Calculated properties

Task: estimate the transition-state theory on HSE06-D3(BJ)//r²SCAN+rVV10 with a CCSD(T) cluster correction result for the etch step (*O)2SiF2 + HF(g) + NH3(g) → (*O)SiF3 + *OH + NH3(g) (HF breaking the Si-O back bond, with NH3 as the proton's relay; once the site has reacted with 1 HF) on a-SiO2 with a surface fluorine concentration of 4.1 at./nm² (site: Si, initial bonds: F 1.56 Å, F 1.57 Å, O 1.60 Å, O 1.60 Å, bond broken: 1.60 Å, cell area: 1.45 nm²) (remark: r2SCAN+rVV10 missed its lab check on barriers; one patch of a glass that a learned potential made; one site of one small amorphous model; the products lie above the transition state; the surface is metastable, as it has a lower form).
Answer: base-10 log of the barrier-crossing rate constant (s⁻¹) at 25 °C, intermediate as initial state 9.4, base-10 log of the barrier-crossing rate constant (s⁻¹) at 250 °C, intermediate as initial state 11.3 and base-10 log of the barrier-crossing rate constant (s⁻¹) at 600 °C, intermediate as initial state 12.3